compound  symmetry  method  result
sodium gallium telluride NaGaTe2  I4/mcm  r²SCAN+rVV10  mean Na Bader volume 10.8 Å3; mean Ga Bader volume 16.6 Å3; mean Te Bader volume 42.9 Å3
dibarium nitride (Ba2N)  R-3m  r²SCAN+rVV10  mean Ba Bader volume 42.2 Å3; mean N Bader volume 19.7 Å3
AsCuNa2S4  I-4  r²SCAN  mean Na Bader volume 10.5 Å3; mean Cu Bader volume 14.3 Å3; mean As Bader volume 14.8 Å3; mean S Bader volume 31.8 Å3
As2PtSc6Se3  C2/m  r²SCAN  mean Sc Bader volume 11.1 Å3; mean Pt Bader volume 31.6 Å3; mean As Bader volume 29.6 Å3; mean Se Bader volume 29.7 Å3
C15H14N2O5W  P2_1  r²SCAN+rVV10  mean N Bader volume 11.7 Å3; mean H Bader volume 6.8 Å3; mean W Bader volume 13.3 Å3; mean C Bader volume 10.1 Å3; mean O Bader volume 19.8 Å3
GePd2Sb  Pmc2_1  r²SCAN  mean Pd Bader volume 18.0 Å3; mean Ge Bader volume 17.2 Å3; mean Sb Bader volume 20.9 Å3
silver magnesium tin telluride Ag2MgSnTe4  I-4  r²SCAN+rVV10  mean Ag Bader volume 25.5 Å3; mean Mg Bader volume 7.7 Å3; mean Sn Bader volume 26.3 Å3; mean Te Bader volume 44.8 Å3
palladium aluminum germanide Pd8AlGe2  Immm  r²SCAN  mean Pd Bader volume 16.6 Å3; mean Al Bader volume 6.8 Å3; mean Ge Bader volume 12.8 Å3
Ge3NaP3  Pmc2_1  r²SCAN  mean Na Bader volume 10.4 Å3; mean Ge Bader volume 20.8 Å3; mean P Bader volume 28.9 Å3
BiGaO6Se  P-31c  r²SCAN  mean Bi Bader volume 17.7 Å3; mean Ga Bader volume 6.9 Å3; mean Se Bader volume 6.3 Å3; mean O Bader volume 12.9 Å3
O6Rb2Se2Sr  R-3m  r²SCAN  mean Rb Bader volume 25.5 Å3; mean Sr Bader volume 17.0 Å3; mean Se Bader volume 17.2 Å3; mean O Bader volume 17.5 Å3
Eu2NiPdGa4  Amm2  r²SCAN  mean Eu Bader volume 20.5 Å3; mean Ni Bader volume 16.2 Å3; mean Pd Bader volume 21.4 Å3; mean Ga Bader volume 19.8 Å3
Fe-Ni-Cu compound FeNi2Cu  I4/mmm  r²SCAN  mean Fe Bader volume 10.4 Å3; mean Ni Bader volume 11.4 Å3; mean Cu Bader volume 11.0 Å3
Mg-Ni-In compound MgNi2In2  P2_1/m  r²SCAN  mean Mg Bader volume 6.2 Å3; mean Ni Bader volume 18.1 Å3; mean In Bader volume 21.7 Å3
vanadium ruthenium phosphide VRuP  Pnma  r²SCAN  mean V Bader volume 10.0 Å3; mean Ru Bader volume 15.3 Å3; mean P Bader volume 14.4 Å3
G-lanthanum pyrosilicate  P2_1/c  r²SCAN  mean La Bader volume 18.6 Å3; mean Si Bader volume 2.8 Å3; mean O Bader volume 16.2 Å3
Ca-Pd-Zn compound Ca8Pd2Zn  Cm  r²SCAN  mean Ca Bader volume 21.0 Å3; mean Pd Bader volume 59.2 Å3; mean Zn Bader volume 60.9 Å3
Cr-Pd-Cu compound Cr2Pd4Cu3  C2/m  r²SCAN  mean Cr Bader volume 10.7 Å3; mean Pd Bader volume 16.5 Å3; mean Cu Bader volume 12.0 Å3
Co-Pt compound Co2Pt  I4_1/amd  r²SCAN  mean Co Bader volume 10.3 Å3; mean Pt Bader volume 17.0 Å3
PtAl8  I4/mmm  r²SCAN  mean Pt Bader volume 30.9 Å3; mean Al Bader volume 13.6 Å3
yttrium scandium oxide YSc3O6  Ia-3  r²SCAN  mean Y Bader volume 12.2 Å3; mean Sc Bader volume 8.8 Å3; mean O Bader volume 14.6 Å3
chromium sulfide Cr5S4  I4/m  r²SCAN  mean Cr Bader volume 11.3 Å3; mean S Bader volume 22.9 Å3
Sr2Bi2O2Se3  C2/m  r²SCAN  mean Sr Bader volume 18.8 Å3; mean Bi Bader volume 23.8 Å3; mean O Bader volume 15.7 Å3; mean Se Bader volume 35.5 Å3
ScHfZnAl  P4mm  r²SCAN  mean Sc Bader volume 12.2 Å3; mean Hf Bader volume 17.8 Å3; mean Zn Bader volume 20.6 Å3; mean Al Bader volume 22.8 Å3